K2CoSi3O8 (space group P1) by HSE06 -> computed band gap E<sub>g</sub> 4.37 eV
monoclinic CaAcTcN₄ (space group P2₁/m) by r2SCAN -> computed band gap E<sub>g</sub> 1.88 eV
orthorhombic MgFr<sub>2</sub>Te<sub>2</sub> (space group #72) by HSE06 -> computed band gap E<sub>g</sub> 2.68 eV
monoclinic UPb<sub>3</sub>Na<sub>2</sub>S<sub>6</sub> (space group #12) by HSE06 -> computed band gap E<sub>g</sub> 2.37 eV
orthorhombic CdKCsH<sub>4</sub> (space group #63) by r2SCAN -> computed band gap E<sub>g</sub> 3.16 eV
triclinic C<sub>10</sub>H<sub>6</sub>BrN<sub>3</sub>S (space group #2) by HSE06 -> computed band gap E<sub>g</sub> 3.23 eV
rhombohedral ZnNa<sub>2</sub>GeBr<sub>6</sub> (space group #146) by HSE06 -> computed band gap E<sub>g</sub> 4.13 eV
orthorhombic SnBiAgSe<sub>4</sub> (space group #74) by HSE06 -> computed band gap E<sub>g</sub> 0.22 eV
monoclinic Sn<sub>2</sub>Cu<sub>5</sub>S<sub>7</sub> (space group #9) by HSE06 -> computed band gap E<sub>g</sub> 0.00 eV; vs experiment: Sn2Cu5S7 (phase not stated): optical gap = 1.45 eV (film)
VF4 (space group C2/c) by HSE06 -> computed band gap E<sub>g</sub> 3.13 eV
orthorhombic VBaCsF<sub>6</sub> (space group #74) by r2SCAN+U -> computed band gap E<sub>g</sub> 2.08 eV
SrLaFe2O6 (space group P21/m) by HSE06 -> computed band gap E<sub>g</sub> 0.00 eV
tetragonal PuGd<sub>3</sub>B<sub>24</sub> (space group #123) by r2SCAN -> computed band gap E<sub>g</sub> 0.00 eV
monoclinic Cd<sub>2</sub>PbCs<sub>2</sub>Te<sub>4</sub> (space group #12) by HSE06 -> computed band gap E<sub>g</sub> 1.87 eV
C15H12AgN3O3S (space group P-1) by HSE06 -> computed band gap E<sub>g</sub> 3.38 eV
orthorhombic Cu<sub>4</sub>LaSr<sub>3</sub>O<sub>8</sub> (space group #26) by HSE06 -> computed band gap E<sub>g</sub> 2.56 eV